Crystal  System  Theory  Remark  Result
(010) 180° domain wall in orthorhombic Pca21 HfO2  with the tetragonal pattern kept and the polar layers in register  r²SCAN+rVV10  -  mean bond distance around Hf atoms in the domain interior 2.143 Å; l_av(Hf), domain wall 2.160 Å; average Hf bond length in the activated state for wall propagation 2.148 Å
brookite TiO2:Hf (5 Hf_Ti in 8 f.u.)  P1, one SQS, σ_ij = 0  r²SCAN+rVV10  not checked against measurements; the brookite cell's phonons weren't tested  average Hf–ligand bond length 2.070 Å; effective coordination number (ECN) of hafnium 5.9; average Ti–ligand bond length 1.962 Å; effective coordination number (ECN) of titanium 5.8
the 180° domain wall on (100) in polar orthorhombic (Pca21) Hf0.5Zr0.5O2  with the tetragonal pattern reversed and the polar layers in register, cations ordered in planes that alternate along c, at +2% biaxial strain across the polar axis  r²SCAN+rVV10  -  mean bond distance around Hf atoms in the domain interior 2.164 Å; mean bond distance around Zr atoms in the domain interior 2.180 Å; l_av(Hf), domain wall 2.167 Å; l_av(Zr), domain wall 2.186 Å; average Hf bond length in the activated state for wall propagation 2.154 Å; average Zr bond length in the activated state for wall propagation 2.188 Å
90° (101) domain wall with head-to-tail polarization in ferroelectric Pca2_1 Zr0.75Hf0.25O2  a twin that exchanges a and c, by the operation (c,-b,a), cations ordered with one Hf in each 12-atom cell  r²SCAN+rVV10  -  mean bond distance around Hf atoms in the domain interior 2.145 Å; mean bond distance around Zr atoms in the domain interior 2.160 Å; l_av(Zr), domain wall 2.169 Å; l_av(Hf), domain wall 2.136 Å; average Hf bond length in the activated state for wall propagation 2.183 Å; average Zr bond length in the activated state for wall propagation 2.168 Å
(010) 180° domain wall in orthorhombic Pca21 Hf0.911Si0.089O2  tetragonal order parameter reversed, polar layers in phase, local symmetry Pbca, one randomly generated arrangement with 168 sites  r²SCAN+rVV10  -  mean bond distance around Hf atoms in the domain interior 2.146 Å; mean bond distance around Si atoms in the domain interior 1.745 Å; l_av(Hf), domain wall 2.146 Å
perovskite SrHfO3 with 1 Mg_Hf and 2 Nb_Hf substitutions in 8 formula units  lowest-energy configuration in the search, zero-stress geometry, symmetry P-1  r²SCAN+rVV10  not checked against measurements  average Hf–ligand bond length 2.072 Å; shortest nearest-neighbour bond length at Hf sites 2.046 Å; effective coordination number (ECN) of hafnium 6; maximum displacement of hafnium atoms from their ideal sites 0.00 Å; maximum displacement of oxygen atoms from their ideal sites 0.48 Å
brookite TiO2:Hf (6 Hf_Ti in 8 f.u.)  one quasi-random cell, stress-free, space group Pc  r²SCAN+rVV10  not checked against measurements; the brookite cell's phonons weren't tested  average Hf–ligand bond length 2.072 Å; effective coordination number (ECN) of hafnium 5.9; average Ti–ligand bond length 1.965 Å; effective coordination number (ECN) of titanium 5.8
anatase-type TiO2–HfO2 superlattice with (001) stacking  bilayer period of 1 + 1 cation planes, mechanically free, symmetry C2  r²SCAN+rVV10  not checked against measurements  average Hf–ligand bond length 2.053 Å; shortest nearest-neighbour bond length at Hf sites 2.023 Å; effective coordination number (ECN) of hafnium 5.9; maximum displacement of hafnium atoms from their ideal sites 0.02 Å; average Ti–ligand bond length 1.957 Å; shortest nearest-neighbour bond length at Ti sites 1.883 Å
Ti-site-substituted TiO2 of α-PbO2 type containing 3 Hf per 8-formula-unit cell  P1, one SQS, σ_ij = 0  r²SCAN+rVV10  not checked against measurements; the α-PbO2-type cell's phonons weren't tested  average Hf–ligand bond length 2.060 Å; effective coordination number (ECN) of hafnium 5.8; average Ti–ligand bond length 1.943 Å; effective coordination number (ECN) of titanium 5.3